Simulation summary

With LDA, we obtain for Zn5SeTe4 (No. 82) an atomic volume of 25.6 A^3/atom.